Simulation summary

r²SCAN+U gives PdSeO4 (space group C2/c) a shear modulus of 12 GPa and a Young's modulus E of 31 GPa.
r2SCAN gives Rh8Sn (space group I4/mmm) an E_form of -0.1 eV per atom.
MPB, on r²SCAN with the gap of HSE06 predicts that AlSiCN (space group P3m1) has a lower wavelength bound of a waveguide's anomalous-dispersion regime of 525 nm.
a fit to the RPA's screening (on r²SCAN's bands) gives YTlS2 (space group R-3m) a screening parameter of 1.24 Å⁻¹.
AMSET without the carriers' screening of phonons (r²SCAN's bands fitted to HSE06's, with spin-orbit coupling) predicts that ordered Ga0.2Al0.8Sb (space group I-4) (temperature: 900, bands: hse06, carriers: holes, doping: 19) has an AMSET-predicted Seebeck coefficient α at nh = 10¹⁹ cm⁻³ and T = 900 K of 397 μV K⁻¹, a maximum p-type power factor at 900 K from AMSET of 45.7 μW/(cm K²), a (S²σ)_max for hole doping along the highest-PF axis (AMSET, T = 900 K) of 45.7 μW/(cm K²), a p-type power factor anisotropy at 900 K (AMSET, best-axis peak over worst-axis value at the same doping) of 1.0 and a p-type zT_max at 900 K for an assumed κ_lat of 1.77.
r2SCAN gives cubic Ho2O3 a bulk elastic modulus of 159 GPa. In the lab, Ho2O3 (Ia-3) shows a bulk modulus of 133.7 GPa (Mn2O3 type, polycrystal, 298 K, isothermal, resonance).
r2SCAN gives ThY4As5 (space group Immm) a Drude plasma frequency calculated with r2SCAN of 3.34 eV, a ρ(300 K) for 8 nm × 8 nm wire from r2SCAN of 44.2 micro-ohm cm, a r2SCAN electron-phonon resistivity at 77 K in the Ziman approximation of 2.99 micro-ohm cm, a r2SCAN Drude scattering time τ at 300 K of 20.9 fs, a temperature coefficient of the phonon-limited resistivity at 300 K in r2SCAN of 0.365 % per K and a resistivity ratio of the least conductive to the most conductive direction at the r2SCAN level of 1.02.
PBEsol gives ordered Mg0.25Hg0.25Cd0.5Se (space group I-42m) (temperature: 300) a κL in the highest-conductivity direction (BTE, PBEsol, 300 K) of 1.87 W/m-K, a PBEsol-BTE mean phonon thermal conductivity at 300 K neglecting phonon-isotope scattering of 1.85 W/m-K, a relative contribution of four-phonon processes to the scattering of heat-carrying modes at 300 K, from the Boltzmann transport equation with the PBEsol functional of 33.6 %, a thermal-conductivity-weighted median phonon mean free path Λ50 at 300 K (Boltzmann transport, PBEsol) of 97.8 nm, a κ_lat (a axis, 300 K, PBEsol BTE) of 1.87 W/m-K and a lattice thermal conductivity along the b axis at 300 K from the Boltzmann transport equation with PBEsol of 1.87 W/m-K.
r2SCAN gives a (0 1 0)-oriented surface of La3Si2O (space group C2/c) a surface energy per unit area of 0.7 J m⁻².
r2SCAN gives a (2 1 1)-oriented surface of ordered Ga0.75Al0.25P (space group I-42m) a surface energy per unit area of 1.1 J m⁻².
r²SCAN, for the best-conducting or the mean polarisation gives La3ZnSi3 (space group Cmcm) (remark: above a zero of ε1 at 0.28 eV that is too damped to count) a ħω_p of the lowest plasmon (most conductive polarisation or polarisation average) of 13.25 eV.
HSE06+D3 gives Sn2P2S6 (space group R-3) a highest zone-centre vibrational wavenumber from HSE06, excluding the LO shift of 590 cm-1, a HSE06 IR intensity ratio I_max/ΣI of 55 %, a maximum IR mode intensity calculated with HSE06 of 1372 km/mol per formula unit, a HSE06 total integrated infrared absorption intensity per unit volume of 21.87 km/mol per Å³ and a position of the strongest IR peak (HSE06) of 583 cm-1.
r²SCAN+DMFT at 600 K with a fixed double counting gives Rh7Ni6 (space group R-3m) a relative change in resistivity for a tenfold reduction in the assumed scattering rate of 47 %.
r2SCAN gives the (010) surface of Ca2LaTaO6 (space group Pc) an E_vac − E_VBM of 6.0 eV.
r2SCAN predicts that a (1 1 0)-oriented surface of GaMgLiF6 (space group P42nm) has an E_vac − E_VBM of 8.8 eV.
HSE06 predicts that Sr3Ge2O7 (space group P21/c) has a calculated Eg of 5.3 eV.